| Formula | Case | Method | Remark | ΔEB(O 1s, initial state) with respect to the pristine-film O average [eV] | Initial-state chemical shift of the O 1s XPS binding energy from the same atom's defect-free value [eV] |
|---|---|---|---|---|---|
| amorphous ternary oxide containing gallium and zinc in a mole ratio of 5 to 1 | O atom (neighbours Ga at 1.87 Å (which has 4 O), Ga at 1.88 Å (5 O), Ga at 1.98 Å (4 O); 2.66 Å from the defect) at interstitial H (charge -1; as H on metal; nearest metals Ga at 1.5 Å, Ga at 2.4 Å, Ga at 2.6 Å, Ga at 3.0 Å and Ga at 3.1 Å) | r²SCAN | not checked against measurements; a learned potential made the glass; usually not the lowest form at this charge; without the cell's charged background, about 0.2 eV higher per unit of positive charge; with the core hole its sign may differ | -0.50 | -0.46 |
| amorphous In-Ga-Zn oxide (In:Ga:Zn = 1:1:2) | O atom (bonded to 1 In, 2 Ga and 1 Zn; 3.49 Å from the defect) at interstitial H (charge -1; as H on metal; nearest metals Ga at 1.7 Å, Zn at 1.8 Å, Zn at 2.3 Å, Ga at 2.4 Å and Ga at 3.5 Å) | r²SCAN | not checked against measurements; a learned potential made the glass; usually not the lowest form at this charge; without the cell's charged background, about 0.2 eV higher per unit of positive charge; with the core hole its sign may differ | 0.08 | -0.06 |